Computed values

- Ti2FeRh2CuAl2 [P-4m2, #115]: r²SCAN ρλ along the worst axis 15.3 ×10⁻¹⁶ Ω m²
- Hf2Rh3Pt3 [Pmmm, #47]: r²SCAN ρλ along the worst axis 13.2 ×10⁻¹⁶ Ω m²
- Mo6Co7 [R-3m, #166]: r²SCAN ρλ along the worst axis 19.4 ×10⁻¹⁶ Ω m², transport spin polarization Pt 41 %
- IrGe [P63/mmc, #194]: r²SCAN ρλ along the worst axis 12.7 ×10⁻¹⁶ Ω m²
- MgCuSi2As4 [I-4, #82]: r²SCAN ρλ along the worst axis 24.2 ×10⁻¹⁶ Ω m²
- In3Sb2 [P-3m1, #164]: r²SCAN+rVV10 ρλ along the worst axis 31.5 ×10⁻¹⁶ Ω m²
- ordered Ti2Ga0.5Al0.5 [P4/mmm, #123]: r²SCAN ρλ along the worst axis 84.6 ×10⁻¹⁶ Ω m²
- Mg4AgAu2 [R-3m, #166]: r²SCAN ρλ along the worst axis 20.2 ×10⁻¹⁶ Ω m²
- Sr2Cu3Zn5 [P-4m2, #115]: r²SCAN ρλ along the worst axis 21.6 ×10⁻¹⁶ Ω m²
- Sr6Pd2N [P21/c, #14]: r²SCAN ρλ along the worst axis 54.6 ×10⁻¹⁶ Ω m², transport spin polarization Pt 4 %
- TiMoAl6 [P4/mmm, #123]: r²SCAN ρλ along the worst axis 47.0 ×10⁻¹⁶ Ω m²
- Sr3Ag2 [P4/mbm]: r²SCAN ρλ along the worst axis 28.5 ×10⁻¹⁶ Ω m²